Computed values

Calculations on a neutral vacant Br site in KIBr₂ (R3̄m) (28-atom cell) with HSE yield a theoretical E_LUMO − E_HOMO of 1.708 eV, a total spin moment ms of the cell of 1 μ_B and a largest atomic spin magnetic moment of 0.480 μ_B.
Calculations on O-site F (site 3 of 3) in NaPb₂O₆I (P2₁/c) (1 in 24) with r²SCAN yield a theoretical E_LUMO − E_HOMO of 0.949 eV.
Calculations on Sc-site W in B2 ScCo (1 in 16) with B1WC (remark: doubtful: the moment doesn't fit the electron count, so bands are partly filled on this k-mesh) yield a theoretical E_LUMO − E_HOMO of 0.000 eV, a total spin moment ms of the cell of 4.5 μ_B and a largest atomic spin magnetic moment of 1.154 μ_B.
Calculations on LaGaSbBi (C222₁) with WC yield a theoretical E_LUMO − E_HOMO of 0.000 eV.
With GGA-PBEsol, we obtain for a neutral Po-on-Cd antisite in CdPo (F-43m) (32-atom cell) a theoretical E_LUMO − E_HOMO of 0.000 eV.
Calculations on MgHg₂Te₃ (Imm2) with PBEsol+D3(BJ) yield a theoretical E_LUMO − E_HOMO of 0.124 eV.
With mBEEF, we obtain for Ga-site Ge in chalcopyrite copper gallium sulfide (I4̄2d) (1 in 8) a theoretical E_LUMO − E_HOMO of 0.000 eV.
Calculations on Ge-site Li in Ge₂N₂O (Cm) (1 in 12) with HISS yield a theoretical E_LUMO − E_HOMO of 2.848 eV, a total spin moment ms of the cell of 3 μ_B and a largest atomic spin magnetic moment of 0.713 μ_B.
With GGA-PBEsol, we obtain for neutral antisite Se on the S sublattice (site 2 of 4) in ordered Hg₀.₂₅Zn₀.₇₅S₀.₅Se₀.₅ (P3m1) (48-atom cell) a theoretical E_LUMO − E_HOMO of 0.167 eV.
Calculations on HfTi₂VO₈ (Cm) with HSE yield a theoretical E_LUMO − E_HOMO of 2.704 eV and a largest atomic spin magnetic moment of 0.996 μ_B.
Calculations on Al-site Ni in CaAlSiO₄F (C2/c) (1 in 6) with HSE yield a theoretical E_LUMO − E_HOMO of 2.870 eV, a total spin moment ms of the cell of 1 μ_B and a largest atomic spin magnetic moment of 0.997 μ_B.
Calculations on Ag-site Pb in AgHg₂TlS₄ (I4̄2m) (1 in 4) with GGA-PBEsol yield a theoretical E_LUMO − E_HOMO of 0.000 eV.
Calculations on Te-site Cl in ordered W₀.₇₅Mo₀.₂₅Se₁.₅Te₀.₅ (Cm) (1 in 4) with HSE yield a theoretical E_LUMO − E_HOMO of 0.000 eV.
With HSE, we obtain for Cs₃Li₃Fe₃AsS₅ (P1) (far pair) a theoretical E_LUMO − E_HOMO of 1.070 eV, a total spin moment ms of the cell of 26 μ_B and a largest atomic spin magnetic moment of 3.646 μ_B.
Calculations on Se-site As (site 1 of 3) in ZrSn₃Se₈ (P2/m) (1 in 16) with DFT-LDA yield a theoretical E_LUMO − E_HOMO of 0.000 eV.
Calculations on a neutral Ga vacancy in Ga2TaSbO8 (Cmmm) (24-atom cell) with RS-DDH yield a theoretical E_LUMO − E_HOMO of 2.416 eV, a total spin moment ms of the cell of 3 μ_B and a largest atomic spin magnetic moment of 0.739 μ_B.
With HSE, we obtain for a neutral vacant P site (site 1 of 2) in ordered GaP₀.₂₅As₀.₇₅ (Pm) (32-atom cell) a theoretical E_LUMO − E_HOMO of 0.000 eV.
Calculations on Zr-site Ti in ZrPdGe (Pnma) (25% Ti) with r2SCAN+rVV10 yield a theoretical E_LUMO − E_HOMO of 0.000 eV.
With BLYP, we obtain for Cr substituting for Cd in rock-salt CdS (Fm-3m) (1 in 27) (remark: doubtful: the moment doesn't fit the electron count, so bands are partly filled on this k-mesh) a theoretical E_LUMO − E_HOMO of 0.000 eV.
Calculations on a neutral vacant Ge site (site 1 of 2) in ordered Zr₀.₅Ti₀.₅Ge₂O₆ (C2) (36-atom cell) with GGA-PBEsol yield a theoretical E_LUMO − E_HOMO of 0.731 eV.
Calculations on Cu-site Ta in 3R-copper aluminum oxide (25% Ta) with r²SCAN yield a theoretical E_LUMO − E_HOMO of 0.000 eV.
Calculations on C substituting for N (next to 1 Al and 3 Ga) in Ga3AlN2P2 (P3m1) (1 in 8) with SCAN yield a theoretical E_LUMO − E_HOMO of 0.000 eV.
Calculations on TiCoPtAl (R3m) with r2SCAN-L yield a theoretical E_LUMO − E_HOMO of 0.134 eV.
With GGA-PBEsol, we obtain for a neutral Ge interstitial in stannite Cu2HgGeTe4 (I-42m) (32-atom cell) a theoretical E_LUMO − E_HOMO of 0.000 eV.
With DFT-LDA, we obtain for a neutral vacant Hg site (next to 1 S and 3 Se) in ordered HgS₀.₂₅Se₀.₇₅ (Pmm2) (32-atom cell) a theoretical E_LUMO − E_HOMO of 0.000 eV.
With r²SCAN, we obtain for a neutral vacant In site (site 2 of 4) in In₄Ga₃BP₈ (P2) (32-atom cell) (remark: doubtful: the moment doesn't fit the electron count, so bands are partly filled on this k-mesh) a theoretical E_LUMO − E_HOMO of 0.000 eV.
With r²SCAN, we obtain for O-site F (site 2 of 3) in RbSO₂H (C2/m) (1 in 16) (remark: doubtful) a theoretical E_LUMO − E_HOMO of 1.134 eV.
Calculations on Se-site Bi (site 3 of 4) in MgCd₅Se₄Te₂ (P3m1) (1 in 12) with GGA-PBEsol yield a theoretical E_LUMO − E_HOMO of 0.000 eV.
With DSH, we obtain for Be-site Fe in beta-beryllium oxide (1 in 16) a theoretical E_LUMO − E_HOMO of 7.491 eV, a total spin moment ms of the cell of 4 μ_B and a largest atomic spin magnetic moment of 3.705 μ_B.
With DFT-LDA, we obtain for ZrSnSe₄ (P2₁/m) a theoretical E_LUMO − E_HOMO of 0.131 eV.
With GGA-PBEsol, we obtain for neutral antisite As on the Al sublattice (site 4 of 6) in Al₆As₅Sb (P3m1) (48-atom cell) a theoretical E_LUMO − E_HOMO of 0.000 eV.
With WC, we obtain for a neutral Cd interstitial in Lu₄PtCd (F4̄3m) (24-atom cell) a theoretical E_LUMO − E_HOMO of 0.000 eV.